Computed values

Within PBE+D3(BJ), the neutral v_N defect (site 2 of 4) in GeSi2N4 (P21/m, #11) (28-atom host supercell) (remark: doubtful) is found to have a total spin magnetic moment of the cell of 0.500 μB and a largest on-site spin moment of 0.115 μB.
Within DFT-LDA, the Nb_W defect in a sheet of tungsten diselenide (WSe2) (14.3% Nb doping) (remark: doubtful) is found to have a total spin magnetic moment of the cell of 0.268 μB and a largest on-site spin moment of 0.048 μB.
Within DFT-LDA, a neutral Mg-on-Si antisite in chalcopyrite MgSiN2 (I-42d) (32-atom cell) is found to have a total spin magnetic moment of the cell of 2 μB and a largest on-site spin moment of 0.373 μB.
Within DFT (r2SCAN), the Co_Cr defect in CuAlCr4S8 (copper aluminum chromium sulfide) (I-4m2, #119) (substitution level 1/8) is found to have a total spin magnetic moment of the cell of 21 μB and a largest on-site spin moment of 2.765 μB.